Calculated properties

hexagonal lanthana, Fe on the La site (FeLa), charge 0, spin 5/2, about C3v symmetry, nucleus: Fe with 4 O at 1.90 to 1.93 Å, part of the defect and with the most spin / DFT-HSE06 (remark: transition-metal guests' couplings missed their lab check; the orbital term is left out, and may be large) / ⁵⁷Fe hyperfine coupling constant A1 (principal values A1, A2, A3 in order of increasing magnitude) -16.1 MHz / ⁵⁷Fe hyperfine principal value of intermediate magnitude -16.1 MHz / largest-magnitude principal value of the ⁵⁷Fe hyperfine tensor -16.1 MHz / core contribution to A_iso(⁵⁷Fe) -28.1 MHz